First-principles data

Compound  Space group  Case  Functional  Remark  Result
Ni<sub>5</sub>Ga<sub>2</sub>O<sub>8</sub>  Immm, #71  -  HSE06  the magnetic order is undecided  total magnetic moment per atom 0.13 μ_B/atom
Sr<sub>2</sub>Ga<sub>3</sub>Ge  Fmmm, #69  -  r2SCAN  -  mean atomic volume 25.2 A^3/atom
FeCo<sub>2</sub>Pt<sub>6</sub>  P-31m, #162  -  r2SCAN  -  formation enthalpy -0.18 eV per atom
BaPdGa<sub>6</sub>  P4/mmm, #123  -  r²SCAN+rVV10  -  ρ 6.90 g/cm³; ΔE vs. competing phases -5 meV/atom; cohesive energy per atom 3.62 eV per atom; DOS at E<sub>F</sub> 0.28 per eV per atom
ThTiN2  Pnma  (103) surface  r2SCAN  -  electron work function 3.07 eV
CuFeS2  I-42d  (100) surface, slab: large  the study of adsorption in HSE06+D4 (starting from r²SCAN's structures)  -  E<sub>ads</sub>(H) from HSE06+D4 -0.97 eV
CeTi<sub>2</sub>O<sub>6</sub>  C2/m, #12  -  r²SCAN+rVV10  -  total magnetic moment per atom 0.00 μ_B/atom
Ge4SiS6  Cc  -  r²SCAN+D4  -  formation enthalpy -0.31 eV per atom
Li<sub>3</sub>Zr<sub>12</sub>O<sub>8</sub>N<sub>8</sub>  P2/m, #10  -  r2SCAN  -  formation enthalpy -2.42 eV per atom
Ba<sub>3</sub>ZnOs<sub>2</sub>O<sub>9</sub>  P-3m1, #164  -  r2SCAN  -  G 72 GPa; elastic modulus 188 GPa
AuHf<sub>23</sub>O<sub>48</sub>  Imm2, #44  -  r2SCAN  -  ρ 10.42 g/cm³; ΔE vs. competing phases 74 meV/atom; cohesive energy per atom 7.55 eV per atom
LaCl3  Cmcm  -  r2SCAN  -  mean atomic volume 26.6 A^3/atom
Li2HfO3  C2/c  O vacancy  the study of a defect (r²SCAN, against HSE06's band edges)  -  formation energy of V_O at midgap in the O-poor limit -1.00 eV
Y2Bi4O8Te  I4/mmm  neutral Bi vacancy  r²SCAN+rVV10  -  change in net spin moment caused by a single vacancy 0.00 Bohr magnetons
ScMnFe5InSn5  Cmmm  -  r2SCAN  -  K<sub>0</sub> 102 GPa
ordered Sn<sub>0.75</sub>Ge<sub>0.25</sub>O<sub>2</sub>  P2<sub>1</sub>/c, #14  -  r2SCAN  -  mean atomic volume 11.3 A^3/atom